| Crystal | Symmetry | System | Theory | Remark | Result |
|---|---|---|---|---|---|
| hexagonal NiFeGe (10-10) surface | - | d_slab = 10.4 Å | optB88-vdW | not the ground state | work function 4.9 eV |
| Sr2GaNbO6 | I4/m | - | N12 | doubtful: it includes the strain energy of another functional's geometry | E_f -2.7 eV atom⁻¹ |